Calculated properties

According to r2SCAN, BaSr2Ge3O9 (P-1) has a Ge–O nearest-neighbor distance of 1.71 Å, a Sr–O nearest-neighbor distance of 2.46 Å and a Ba–O nearest-neighbor distance of 2.59 Å.
At the r2SCAN level, Mg(HSeO3)2 (magnesium hydrogen selenite) (P21/c) shows a H–O nearest-neighbor distance of 1.01 Å, a Se–O nearest-neighbor distance of 1.66 Å and a Mg–O nearest-neighbor distance of 2.05 Å.
According to r2SCAN, Lu2Ti4O11 (C2/c) has a Ti–O nearest-neighbor distance of 1.79 Å and a Lu–O nearest-neighbor distance of 2.18 Å.
At the r2SCAN level, Ac3Au2 (Pnma) shows an Ac–Au nearest-neighbor distance of 3.26 Å.
According to r2SCAN, KZnP (P63/mmc) has a Zn–P nearest-neighbor distance of 2.34 Å and a K–Zn nearest-neighbor distance of 3.45 Å.
At the r2SCAN level, Ag6ZnF8 (R-3) shows a Zn–F nearest-neighbor distance of 2.02 Å and an Ag–F nearest-neighbor distance of 2.37 Å.
At the r2SCAN level, chalcopyrite NaPN2 (I-42d) shows a P–N nearest-neighbor distance of 1.64 Å and a Na–N nearest-neighbor distance of 2.40 Å.
At the r2SCAN+U level, V2MoO6 (P42/mnm) shows a V–O nearest-neighbor distance of 1.91 Å and a Mo–O nearest-neighbor distance of 1.95 Å.